OH-covered monoclinic HfO₂(1̄11) (2.3 terminal OH nm⁻², 2.3 bridging OH nm⁻²), gain peak (mostly the O-H stretch of hydrogen-bonded OH bonded to two Hf; the lower in wavenumber of 2 such) in the infrared difference spectrum (after less before, reacting groups only, field normal to the surface, 20 cm-1 line width) of the step O-H* + Si2Cl6 → O-Si(SiCl3)Cl2* + HCl (SiCl3 = trichlorosilyl), cell area 1.3 nm²; r²SCAN+rVV10 (remark: not checked against measurements; the product may have lower forms); IR band strength gained per cell, quoted for a single line with the same peak height: 15 km/mol
CH₃CH₂OH(ads) → CH₃CH₂O(ads) + H(ads) on Ir(111) at a PF₃ precoverage of 2.9 nm⁻², surface cell area 1.03 nm²; harmonic transition-state theory on RPBE//rev-vdW-DF2 (remark: any barrier to entering the layer is left out); log10 of the reactive uptake coefficient at 300 °C, excluding site blocking by the layer: -10.7
amorphous mixed oxide of indium, gallium and zinc in the atomic proportions 3:2:1, Ga atom (with a share of the trapped electrons; neighbours O at 1.86, 1.93 and 2.14 Å; nearest metal Zn at 2.33 Å; 1.82 Å from the defect) at an O vacancy holding one H (charge -1; as H on metal; the missing O was bonded to 1 In, 1 Ga and 2 Zn; nearest metals Ga at 1.8 Å, Zn at 1.8 Å, In at 2.4 Å, Zn at 2.4 Å and Ga at 2.6 Å); r2SCAN (remark: such values missed their lab check; a learned potential made the glass; it may ionize in a larger cell; metals trap two of the electrons, and in HSE06 such forms are almost never as stable as charge +1; the sign means little, as η is near 1); gallium-71 quadrupolar coupling C_Q: 34.9 MHz; EFG asymmetry parameter η: 0.87
polar orthorhombic (Pca21) Hf0.5Zr0.5O2 with Lu on 6.25% of the cation sites and compensating vacancies on 1.56% of the O sites, (111) film at +2% biaxial strain, one quasi-random Hf15Zr15Lu2O63 cell, uniform polarization reversal with the polar and spacer layers swapping roles; r²SCAN+rVV10 (remark: this method missed its lab check; real films switch at far lower fields); intrinsic Ec from the steepest slope of the path (forward): 7.9 MV/cm; ideal coercive field from the steepest point of the switching energy profile, backward: 7.5 MV/cm
Hf on Si's site near the interface of orthorhombic Hf0.5Zr0.5O2(100) on amorphous SiO2, 2.1 Å into the amorphous SiO2 from interface 2, at a site bonded to 4 O; HSE06 (remark: one site in one model; a metastable level; includes a wider rearrangement of the stack; involves a charge at which the stack's own anions bond to each other; not converged with the cell's size; its depth differs with its charge; this method missed its lab check; includes rebonding); vertical level for charge +3 → +2 above the VBM of orthorhombic Hf₀.₅Zr₀.₅O₂: 3.05 eV; reorganization energy in the final charge state, q = +3 → +2: 1.79 eV; configuration coordinate displacement ΔQ for the +3/+2 transition: 6.1 amu^½ Å
Al(N(CH3)2)2(dmap) adsorbed on Al-terminated NiAl(100), dmap: 1-dimethylamino-2-propoxide; RPBE//rev-vdW-DF2 (remark: the same calculation in rev-vdW-DF2 missed its lab check); surface binding energy of the adsorbate, Eb (negative if bound): -1.20 eV; ΔE_form, energy zero set by solid Al and CH₄, H₂O, NH₃ and H₂ gases: 7.71 eV
TiN [Fm3̄m], Ir in solid solution, rich limits from the elemental reference phases or the onset of spontaneous vacancy formation, neglecting secondary compound phases; optB86b-vdW on r²SCAN geometries (remark: the same calculation in r2SCAN missed its lab check); Ti-rich equilibrium activation enthalpy of diffusion via V_Ti, with its most stable site as the zero of energy: 6.75 eV; equilibrium Ea for N-vacancy-assisted diffusion from the ground-state site, Ti-rich: 3.11 eV; equilibrium Ea for Ti-vacancy-assisted diffusion from the ground-state site, N-rich: 3.39 eV; N-rich equilibrium activation enthalpy of diffusion via V_N, with its most stable site as the zero of energy: 9.81 eV
amorphous Ga-Zn oxide (Ga:Zn = 1:1), O atom (bonded to 4 Zn; 3.50 Å from the defect) at interstitial H (charge -1; as a hydroxyl; nearest metals Zn at 2.6 Å, Ga at 2.6 Å, Zn at 2.7 Å, Zn at 2.8 Å and Ga at 2.9 Å); r2SCAN (remark: such values missed their lab check; a learned potential made the glass; metals trap two of the electrons); oxygen-17 quadrupolar coupling C_Q: -0.70 MHz; EFG asymmetry parameter η: 0.23
MoC [P6̄m2], vacancy-assisted Mn migration, on the C sublattice, in a pair with one C vacancy; RPBE on r²SCAN geometries (remark: not checked against measurements; activation energies built on it missed their lab check); migration barrier within the (001) plane: 2.32 eV; upper-bound activation energy for migration in three dimensions: 4.07 eV; maximum saddle-point energy of the dopant-moving jumps, with the lowest dopant–vacancy pair as zero: 1.64 eV
otherwise unpassivated InSb(110) surface, reaction Cl* + H* → HCl(g) (recombinative desorption) at two top atoms that face each other across a trough (In-Cl and Sb-H), 1.80 nm² surface cell; transition-state theory on RPBE//r²SCAN+rVV10 (remark: r2SCAN+rVV10 missed its lab check on barriers); lg(k/s⁻¹) at 300 °C: 9.5; lg(k/s⁻¹) at 400 °C: 9.9; lg(k/s⁻¹) at 500 °C: 10.3
solid CrF₃ [R-3c], etch reaction CrF3(s) + 2 Hacac(g) → CrF(acac)2(g) + 2 HF(g); rev-vdW-DF2//r²SCAN+rVV10 (remark: only r2SCAN+rVV10 has a lab check's verdict); ΔE_overall per atom removed: 1.57 eV
H₃PO₄-mediated Si–O bond scission in the SiO₂ model cluster Si(OH)F₂-OSiH₃ in water, no added explicit waters, c(etchant) = 1 mol dm⁻³, via an associative pathway; LC-ωPBE-D3(BJ)/SMD//B3LYP-D4 (remark: this method missed its lab check); ΔGRC relative to isolated reactants (T = 25 °C): 13.6 kJ/mol; first transition-state free energy referenced to the reactants at infinite separation (silicon–oxygen bond formation, 25 °C): 29.7 kJ/mol; relative Gibbs energy of intermediate 1 (adduct, 25 °C, separated reactants = 0): 22.3 kJ/mol; ΔG‡(TS2, H transfer) measured from the separated reactants at 25 °C: 49.8 kJ/mol; G(INT2, adduct) − G(separated reactants) at 25 °C: 47.9 kJ/mol; ΔG(TS3, Si–O cleavage) vs. separated reactants at 25 °C: 53.8 kJ/mol